Calculated properties

isolated W adatom on W(110) with 0.25 ML of Pb substituted into the surface layer by r²SCAN+rVV10 (remark: this method missed its lab check on metal adatoms; the adatom is metastable, as it's lower once it enters or rearranges the surface; the added element's arrangement is assumed) -> adsorption energy referenced to the isolated gas-phase atom (negative if bound) -5.858 eV
single Co atom adsorbed on a two-monolayer pseudomorphic Co film on Cu(111) by GGA-PBEsol (remark: the same calculation in r2SCAN+rVV10 missed its lab check on metal adatoms; the added element's arrangement is assumed) -> adsorption energy referenced to the isolated gas-phase atom (negative if bound) -4.599 eV
Mo monomer on a monolayer of Pt strained pseudomorphically to Ru(0001) by r²SCAN+rVV10 (remark: this method missed its lab check on metal adatoms; the added element's arrangement is assumed) -> adsorption energy referenced to the isolated gas-phase atom (negative if bound) -3.357 eV
single Mo adatom on a 3% biaxially compressed Mo(110) surface by r²SCAN+rVV10 (remark: this method missed its lab check on metal adatoms) -> adsorption energy referenced to the isolated gas-phase atom (negative if bound) -4.738 eV
isolated Co adatom on Co(0001) with 0.25 ML of Cu substituted into the surface layer by r²SCAN+rVV10 (remark: this method missed its lab check on metal adatoms; the added element's arrangement is assumed) -> adsorption energy referenced to the isolated gas-phase atom (negative if bound) -3.906 eV
single Cu adatom on Ta(110) with Co in a quarter of its top layer by r²SCAN+rVV10 (remark: this method missed its lab check on metal adatoms; the slab's magnetism may be an artefact; the added element's arrangement is assumed) -> adsorption energy referenced to the isolated gas-phase atom (negative if bound) -4.025 eV
a single Ti adatom on bare Si(100), with buckled dimers (p(2×2)) by rev-vdW-DF2 (remark: the same calculation in r2SCAN+rVV10 missed its lab check on metal adatoms) -> adsorption energy referenced to the isolated gas-phase atom (negative if bound) -5.411 eV